Formula & Space group & Theory & Result \\
\hline
orthorhombic La$_{3}$Rh$_{2}$Sn$_{7}$ & Cmmm & r²SCAN & average Bader volume per La atom 24.0 Å³; average Bader volume per Rh atom 22.8 Å³; average Bader volume per Sn atom 27.3 Å³ \\
C11H10N2O5 & P-1 & r2SCAN+rVV10 & average Bader volume per C atom 8.9 Å³; average Bader volume per H atom 5.9 Å³; average Bader volume per O atom 16.6 Å³; average Bader volume per N atom 8.8 Å³ \\
tetragonal Sr$_{2}$Pd$_{3}$InSn$_{4}$ & P$\bar{4}$m2 & r²SCAN & average Bader volume per Sr atom 20.0 Å³; average Bader volume per Pd atom 24.8 Å³; average Bader volume per In atom 24.0 Å³; average Bader volume per Sn atom 26.0 Å³ \\
triclinic Na(H$_{2}$SO$_{4}$)$_{3}$(HSO$_{4}$) & P1 & r2SCAN+rVV10 & average Bader volume per Na atom 7.9 Å³; average Bader volume per H atom 1.4 Å³; average Bader volume per S atom 3.6 Å³; average Bader volume per O atom 16.9 Å³ \\
orthorhombic Ag$_{2}$Al & Pnma & r²SCAN & average Bader volume per Ag atom 18.8 Å³; average Bader volume per Al atom 11.7 Å³ \\
monoclinic Li$_{3}$Pu$_{2}$TiS$_{6}$ & C2/m & r²SCAN & average Bader volume per Li atom 3.9 Å³; average Bader volume per Pu atom 19.9 Å³; average Bader volume per Ti atom 10.2 Å³; average Bader volume per S atom 29.6 Å³ \\
rhombohedral Y$_{2}$Ru$_{3}$Rh & R$\bar{3}$m & r²SCAN & average Bader volume per Y atom 14.3 Å³; average Bader volume per Ru atom 19.1 Å³; average Bader volume per Rh atom 19.8 Å³ \\
Cs2CoPd2Se4 & Fmmm & r2SCAN+rVV10 & average Bader volume per Cs atom 36.6 Å³; average Bader volume per Co atom 14.6 Å³; average Bader volume per Pd atom 20.6 Å³; average Bader volume per Se atom 30.5 Å³ \\
CoNi14Ga & Amm2 & r²SCAN & average Bader volume per Co atom 10.5 Å³; average Bader volume per Ni atom 10.7 Å³; average Bader volume per Ga atom 10.7 Å³ \\
Ba6Ga5 & Immm & r²SCAN & average Bader volume per Ba atom 33.1 Å³; average Bader volume per Ga atom 42.3 Å³ \\
monoclinic Mn$_{3}$FeAsP$_{3}$ & Pm & r²SCAN & average Bader volume per Mn atom 9.8 Å³; average Bader volume per Fe atom 10.1 Å³; average Bader volume per As atom 16.7 Å³; average Bader volume per P atom 15.7 Å³ \\
orthorhombic CsYbGaTe$_{3}$ & Cmcm & r2SCAN+rVV10 & average Bader volume per Cs atom 39.9 Å³; average Bader volume per Yb atom 17.5 Å³; average Bader volume per Ga atom 18.2 Å³; average Bader volume per Te atom 48.3 Å³ \\
C24H38Br2NiO2P2 & P-1 & r2SCAN+rVV10 & average Bader volume per Ni atom 15.6 Å³; average Bader volume per H atom 6.6 Å³; average Bader volume per C atom 10.1 Å³; average Bader volume per P atom 10.0 Å³; average Bader volume per O atom 13.9 Å³; average Bader volume per Br atom 34.0 Å³ \\
orthorhombic LaMnFeO$_{5}$ & Pbam & r2SCAN+U & average Bader volume per La atom 17.4 Å³; average Bader volume per Mn atom 6.7 Å³; average Bader volume per Fe atom 9.0 Å³; average Bader volume per O atom 12.7 Å³ \\
Li2PaCoH8 & P2/m & r²SCAN & average Bader volume per Li atom 3.1 Å³; average Bader volume per Pa atom 20.0 Å³; average Bader volume per Co atom 11.1 Å³; average Bader volume per H atom 7.3 Å³ \\
cubic Na$_{6}$CaI$_{8}$ & Fm$\bar{3}$m & r2SCAN+rVV10 & average Bader volume per Na atom 10.1 Å³; average Bader volume per Ca atom 14.6 Å³; average Bader volume per I atom 55.1 Å³ \\
hexagonal Ta$_{3}$GaB$_{2}$ & P6$_{3}$/mmc & r²SCAN & average Bader volume per Ta atom 13.5 Å³; average Bader volume per Ga atom 19.3 Å³; average Bader volume per B atom 12.0 Å³ \\
Zr3SnN & Cmcm & r²SCAN & average Bader volume per Zr atom 16.4 Å³; average Bader volume per Sn atom 30.0 Å³; average Bader volume per N atom 12.8 Å³ \\
monoclinic Cs$_{3}$RbV$_{2}$O$_{7}$ & C2/m & r²SCAN & average Bader volume per Cs atom 34.2 Å³; average Bader volume per Rb atom 26.1 Å³; average Bader volume per V atom 7.7 Å³; average Bader volume per O atom 18.5 Å³ \\
hexagonal Hf$_{6}$CrBi$_{2}$ & P$\bar{6}$2m & r²SCAN & average Bader volume per Hf atom 18.9 Å³; average Bader volume per Cr atom 20.9 Å³; average Bader volume per Bi atom 31.8 Å³ \\
Y2Br3 & C2/m & r2SCAN+rVV10 & average Bader volume per Y atom 22.8 Å³; average Bader volume per Br atom 33.9 Å³ \\
tetragonal Pd$_{5}$InAl$_{2}$ & I4/mmm & r²SCAN & average Bader volume per Pd atom 18.7 Å³; average Bader volume per In atom 15.7 Å³; average Bader volume per Al atom 5.5 Å³ \\
tetragonal Ca$_{2}$AuZn$_{4}$Ga$_{3}$ & P$\bar{4}$m2 & r²SCAN & average Bader volume per Ca atom 14.4 Å³; average Bader volume per Au atom 25.8 Å³; average Bader volume per Zn atom 18.0 Å³; average Bader volume per Ga atom 21.2 Å³ \\
orthorhombic Ba$_{2}$ZnSb$_{2}$ & Ibam & r2SCAN+rVV10 & average Bader volume per Ba atom 30.6 Å³; average Bader volume per Zn atom 16.9 Å³; average Bader volume per Sb atom 49.6 Å³ \\
NiTe2O5 & Pnma & r2SCAN+U & average Bader volume per Ni atom 9.0 Å³; average Bader volume per Te atom 18.1 Å³; average Bader volume per O atom 14.0 Å³ \\
Na2Mg3H8 & C2/m & r²SCAN & average Bader volume per Na atom 10.2 Å³; average Bader volume per Mg atom 5.8 Å³; average Bader volume per H atom 15.1 Å³ \\
orthorhombic RbCe$_{2}$S$_{6}$ & Immm & r2SCAN+rVV10 & average Bader volume per Rb atom 27.2 Å³; average Bader volume per Ce atom 18.4 Å³; average Bader volume per S atom 27.9 Å³ \\
MoMnGaC & P63mc & r²SCAN & average Bader volume per Mo atom 13.6 Å³; average Bader volume per Mn atom 10.0 Å³; average Bader volume per Ga atom 16.2 Å³; average Bader volume per C atom 9.4 Å³ \\
Sr3EuN2I2 & P3m1, no. 156 & r2SCAN+rVV10 & average Bader volume per Sr atom 19.4 Å³; average Bader volume per Eu atom 20.9 Å³; average Bader volume per N atom 22.5 Å³; average Bader volume per I atom 42.2 Å³ \\
tetragonal Zr$_{2}$VAl & P4/mmm & r²SCAN & average Bader volume per Zr atom 17.9 Å³; average Bader volume per V atom 18.8 Å³; average Bader volume per Al atom 22.3 Å³ \\
BaAg3Al5 & Cmcm & r²SCAN & average Bader volume per Ba atom 27.9 Å³; average Bader volume per Ag atom 29.3 Å³; average Bader volume per Al atom 14.4 Å³ \\
orthorhombic Fr$_{2}$(NO$_{2}$)(NO$_{3}$) & Ima2 & r²SCAN & average Bader volume per Fr atom 40.5 Å³; average Bader volume per N atom 9.1 Å³; average Bader volume per O atom 16.4 Å³ \\